First-principles data

We ran GGA-PBE on the V_Li^{0} defect (next to 6 Li, 3 N and 1 O) in Li16Nb2N8O (#148) (27 atoms/cell) (remark: doubtful) and found that its net spin moment of the cell is 1 μB.